Calculated properties

amorphous InGaZnO4 with 6.9 OH groups/nm², surface Zn atom (bonded to 3 O, and to F of the adsorbate; 1.2 Å below the adsorbate-free surface's top heavy atom) beside reacted MoF6 (turned into F6MoO (with O from the slab, on In and Zn)), adsorbate coverage of 0.86 per nm²; HSE06 ΔSCF on r2SCAN+rVV10 geometries (remark: its lab check passed, but had no case like this; one small patch, and a learned potential made the glass; the surface is metastable, as it has a lower form; its calibration, in a metal, may not carry over; other products may be lower); zinc 2p3/2 ionisation energy referred to the adsorbate-free surface's vacuum level after calibration against a single measured line: 1027.14 eV